{"compound": "triclinic GaAlGe₅O₁₃", "space_group": "P1̄, triclinic", "method": "G0W0 with the Bethe-Salpeter equation (from r²SCAN)", "calculated optical gap E_opt from G_0W_0 plus the Bethe-Salpeter equation [eV]": 4.73, "lowest direct excitonic transition energy from G₀W₀ and the Bethe–Salpeter equation [eV]": 4.76, "calculated exciton binding energy Eb accounted for in the optical band gap [eV]": 0.28}
{"compound": "monoclinic Li₂Mg₅In₂O₉", "space_group": "C2/m, monoclinic", "method": "G0W0 with the Bethe-Salpeter equation (from r²SCAN)", "remark": "estimated for the indirect exciton, with the direct one at 5.38 eV", "calculated optical gap E_opt from G_0W_0 plus the Bethe-Salpeter equation [eV]": 5.28}